compound  space group  theory  remark  theoretical electronic band gap [eV]
K2PdCl6 (potassium hexachloropalladate(IV))  No. 225  r²SCAN  -  1.35
HfMoO5  No. 8  HSE06@PBE  doubtful: the cells may differ in a second way, such as a distortion that only some of them made, so their differences needn't come from the stated change  2.49